When AgCuHgGeS4 (Ama2) is calculated with PET-OMat-S (machine-learned potential), the Voigt–Reuss–Hill shear modulus is 14.76 GPa, the VRH Young's modulus is 40.53 GPa, the Hill-averaged Poisson ratio is 0.373, the longitudinal sound velocity v_l (polycrystalline) is 3.705 km/s, the v_t (polycrystal) is 1.669 km/s and the Debye characteristic temperature from elastic data is 198.7 K.

We ran MACE-MPA-0 (machine-learned potential) on Hg2CdMgTe4 (#156) and found that its Voigt–Reuss–Hill shear modulus is 12.45 GPa, its VRH Young's modulus is 33.18 GPa, its C11 is 51.98 GPa, its C12 is 28.28 GPa, its C13 is 20.17 GPa and its C33 is 56.07 GPa.

When Cr2PbSrO8 (#119) is calculated with PET-OMAD-S (machine-learned potential), the Voigt–Reuss–Hill shear modulus is 18.62 GPa, the VRH Young's modulus is 50.72 GPa, the C11 is 104.7 GPa, the C12 is 19.11 GPa, the C13 is 39.61 GPa and the C33 is 166.8 GPa.

We ran HSE06 on ZnCo2Mn (#225) (remark: doubtful) and found that its Voigt–Reuss–Hill shear modulus is 58.18 GPa, its VRH Young's modulus is 138.8 GPa, its C11 is 112.5 GPa, its C12 is 56.83 GPa, its C44 is 94.88 GPa and its Hill-averaged Poisson ratio is 0.193.

We ran MACE-MPA-0 (machine-learned potential) on RuSrBa2S6 (#87) and found that its Voigt–Reuss–Hill shear modulus is 9.89 GPa, its VRH Young's modulus is 28.11 GPa, its C11 is 74.17 GPa, its C12 is 73.27 GPa, its C13 is 31.75 GPa and its C33 is 109.3 GPa.

We ran BEEF-vdW on NaHSe (P21/m) and found that its Voigt–Reuss–Hill shear modulus is 8.30 GPa, its VRH Young's modulus is 21.65 GPa, its Hill-averaged Poisson ratio is 0.304, its longitudinal sound velocity v_l (polycrystalline) is 3.229 km/s and its v_t (polycrystal) is 1.714 km/s.

We ran PET-OMat-S+D3(BJ) (machine-learned potential) on Al3GaInSb5 (#8) and found that its Voigt–Reuss–Hill shear modulus is 25.51 GPa, its VRH Young's modulus is 65.48 GPa, its Hill-averaged Poisson ratio is 0.283, its empirically estimated Vickers hardness is 3.852 GPa, its longitudinal sound velocity v_l (polycrystalline) is 4.186 km/s and its v_t (polycrystal) is 2.301 km/s.

We ran rev-vdW-DF2 on MgIn2S4 (R-3m) and found that its Voigt–Reuss–Hill shear modulus is 16.73 GPa, its VRH Young's modulus is 43.46 GPa, its C11 is 80.32 GPa, its C12 is 34.27 GPa and its C13 is 16.04 GPa.

When GaInPSb (#17) is calculated with optPBE-vdW, the Voigt–Reuss–Hill shear modulus is 26.98 GPa, the VRH Young's modulus is 68.26 GPa, the Hill-averaged Poisson ratio is 0.265, the empirically estimated Vickers hardness is 4.073 GPa, the longitudinal sound velocity v_l (polycrystalline) is 4.143 km/s and the v_t (polycrystal) is 2.342 km/s.

When Ni3PdRh3Fe7 (#99) is calculated with PET-OMat-S (machine-learned potential), the Voigt–Reuss–Hill shear modulus is 87.47 GPa, the VRH Young's modulus is 219.9 GPa, the C11 is 295.5 GPa, the C12 is 26.88 GPa, the C13 is 120.8 GPa and the C33 is 232.3 GPa.

When SnCr2MnO6 (#146) is calculated with rigid-ion Morse (force field), the Voigt–Reuss–Hill shear modulus is 92.50 GPa, the VRH Young's modulus is 238.6 GPa, the C11 is 323.1 GPa, the C12 is 137.1 GPa, the C13 is 125.0 GPa and the C33 is 285.1 GPa.

We ran PET-MAD-S 1.6 (machine-learned potential) on Zr6CuP2 (P-62m) and found that its Voigt–Reuss–Hill shear modulus is 64.46 GPa, its VRH Young's modulus is 165.1 GPa, its C11 is 206.2 GPa, its C12 is 74.33 GPa, its C13 is 96.87 GPa and its C33 is 180.4 GPa.

When FeHf2Si2 (#12) is calculated with PET-OMat-S (machine-learned potential), the Voigt–Reuss–Hill shear modulus is 105.0 GPa, the VRH Young's modulus is 261.1 GPa, the Hill-averaged Poisson ratio is 0.243, the longitudinal sound velocity v_l (polycrystalline) is 5.577 km/s, the v_t (polycrystal) is 3.248 km/s and the Debye characteristic temperature from elastic data is 428.9 K.

When Ba2KO6Br (#148) is calculated with MACE-MPA-0 (machine-learned potential) (remark: doubtful), the Voigt–Reuss–Hill shear modulus is 36.27 GPa, the VRH Young's modulus is 93.21 GPa, the Hill-averaged Poisson ratio is 0.285, the longitudinal sound velocity v_l (polycrystalline) is 4.788 km/s, the v_t (polycrystal) is 2.625 km/s and the Debye characteristic temperature from elastic data is 349.9 K.

When Y3GeS2 (#15) is calculated with MACE-MPA-0 (machine-learned potential), the Voigt–Reuss–Hill shear modulus is 51.97 GPa, the VRH Young's modulus is 127.1 GPa, the Hill-averaged Poisson ratio is 0.223, the longitudinal sound velocity v_l (polycrystalline) is 5.445 km/s, the v_t (polycrystal) is 3.253 km/s and the Debye characteristic temperature from elastic data is 378.3 K.

When CoPtZrSi2 (F222) is calculated with PET-OMat-S (machine-learned potential), the Voigt–Reuss–Hill shear modulus is 76.23 GPa, the VRH Young's modulus is 199.6 GPa, the Hill-averaged Poisson ratio is 0.309, the longitudinal sound velocity v_l (polycrystalline) is 5.545 km/s, the v_t (polycrystal) is 2.912 km/s and the Debye characteristic temperature from elastic data is 394.6 K.

We ran PET-MAD-S 1.6 (machine-learned potential) on CaSnS3 (Cmcm) (on the lattice of SrSnS3) and found that its Voigt–Reuss–Hill shear modulus is 28.21 GPa, its VRH Young's modulus is 70.67 GPa, its Hill-averaged Poisson ratio is 0.253, its longitudinal sound velocity v_l (polycrystalline) is 4.829 km/s, its v_t (polycrystal) is 2.778 km/s and its Debye characteristic temperature from elastic data is 322.2 K.

We ran MACE-MPA-0 (machine-learned potential) on Ru3Ti3Si2Ge (#174) (remark: doubtful: it relaxed to a cell whose proportions differ from the given one's by over 8%) and found that its Voigt–Reuss–Hill shear modulus is 78.92 GPa, its VRH Young's modulus is 208.8 GPa, its C11 is 334.4 GPa, its C12 is 142.5 GPa, its C13 is 163.5 GPa and its C33 is 209.2 GPa.

When CuAgNi2Al2 (Amm2) is calculated with MACE-MPA-0 (machine-learned potential) (remark: doubtful: it relaxed to a cell whose proportions differ from the given one's by over 8%), the Voigt–Reuss–Hill shear modulus is 32.60 GPa, the VRH Young's modulus is 90.54 GPa, the Hill-averaged Poisson ratio is 0.389, the longitudinal sound velocity v_l (polycrystalline) is 4.974 km/s, the v_t (polycrystal) is 2.123 km/s and the Debye characteristic temperature from elastic data is 302.9 K.

When CGeSi3 (Imm2) is calculated with PET-OMat-S (machine-learned potential), the Voigt–Reuss–Hill shear modulus is 74.56 GPa, the VRH Young's modulus is 181.6 GPa, the Hill-averaged Poisson ratio is 0.218, the empirically estimated Vickers hardness is 11.26 GPa, the longitudinal sound velocity v_l (polycrystalline) is 7.721 km/s and the v_t (polycrystal) is 4.637 km/s.

We ran PET-OMat-S (machine-learned potential) on Ni2Rh3Ba (#191) and found that its Voigt–Reuss–Hill shear modulus is 48.81 GPa, its VRH Young's modulus is 129.2 GPa, its C11 is 167.3 GPa, its C12 is 81.17 GPa, its C13 is 102.8 GPa and its C33 is 202.6 GPa.

We ran PET-OMat-S (machine-learned potential) on Ru5Nb3Ti2 (#123) and found that its Voigt–Reuss–Hill shear modulus is 73.44 GPa, its VRH Young's modulus is 198.1 GPa, its C11 is 331.2 GPa, its C12 is 146.9 GPa, its C13 is 179.1 GPa and its C33 is 293.3 GPa.

When AgInSe2 (#113) is calculated with PET-OMat-S+D3(BJ) (machine-learned potential), the Voigt–Reuss–Hill shear modulus is 15.40 GPa, the VRH Young's modulus is 42.05 GPa, the C11 is 66.60 GPa, the C12 is 44.35 GPa, the C13 is 40.43 GPa and the C33 is 87.52 GPa.

We ran MACE-MPA-0 (machine-learned potential) on Ni3PdTi2HfP4 (#6) and found that its Voigt–Reuss–Hill shear modulus is 64.11 GPa, its VRH Young's modulus is 166.7 GPa, its Hill-averaged Poisson ratio is 0.300, its longitudinal sound velocity v_l (polycrystalline) is 5.611 km/s, its v_t (polycrystal) is 2.999 km/s and its Debye characteristic temperature from elastic data is 409.8 K.

We ran r²SCAN on MgCdHg2Se4 (R3m) and found that its Voigt–Reuss–Hill shear modulus is 14.98 GPa, its VRH Young's modulus is 40.90 GPa, its C11 is 75.95 GPa, its C12 is 40.62 GPa and its C13 is 35.29 GPa.

We ran EAM (force field) on Al6NiCo (#160) and found that its Voigt–Reuss–Hill shear modulus is 29.92 GPa, its VRH Young's modulus is 78.51 GPa, its C11 is 142.9 GPa, its C12 is 66.73 GPa, its C13 is 49.36 GPa and its C33 is 67.89 GPa.

When Al6Cu2CoIr (#156) is calculated with PET-OMat-S (machine-learned potential), the Voigt–Reuss–Hill shear modulus is 72.94 GPa, the VRH Young's modulus is 183.3 GPa, the C11 is 214.7 GPa, the C12 is 84.29 GPa, the C13 is 65.59 GPa and the C33 is 270.1 GPa.

When Hf2Se3 (#12) is calculated with SevenNet-0 (machine-learned potential), the Voigt–Reuss–Hill shear modulus is 27.31 GPa, the VRH Young's modulus is 71.56 GPa, the Hill-averaged Poisson ratio is 0.310, the longitudinal sound velocity v_l (polycrystalline) is 3.365 km/s, the v_t (polycrystal) is 1.765 km/s and the Debye characteristic temperature from elastic data is 208.2 K.

We ran PET-OMat-S (machine-learned potential) on SrRbCsH4 (#63) and found that its Voigt–Reuss–Hill shear modulus is 8.06 GPa, its VRH Young's modulus is 20.58 GPa, its Hill-averaged Poisson ratio is 0.276, its longitudinal sound velocity v_l (polycrystalline) is 3.010 km/s, its v_t (polycrystal) is 1.674 km/s and its Debye characteristic temperature from elastic data is 188.4 K.

When Pb3Cl4Br2 (#164) is calculated with PBEsol, the Voigt–Reuss–Hill shear modulus is 11.11 GPa, the VRH Young's modulus is 30.47 GPa, the C11 is 54.76 GPa, the C12 is 30.95 GPa and the C13 is 35.44 GPa.

We ran MACE-MPA-0 (machine-learned potential) on ZrMoN2 (R-3m) and found that its Voigt–Reuss–Hill shear modulus is 69.41 GPa, its VRH Young's modulus is 188.8 GPa, its C11 is 322.4 GPa, its C12 is 179.4 GPa, its C13 is 187.9 GPa and its C33 is 272.7 GPa.

When Ba2Bi2S7 (Imma) is calculated with MACE-MPA-0 (machine-learned potential), the Voigt–Reuss–Hill shear modulus is 15.29 GPa, the VRH Young's modulus is 41.46 GPa, the Hill-averaged Poisson ratio is 0.356, the longitudinal sound velocity v_l (polycrystalline) is 3.783 km/s, the v_t (polycrystal) is 1.789 km/s and the Debye characteristic temperature from elastic data is 195.1 K.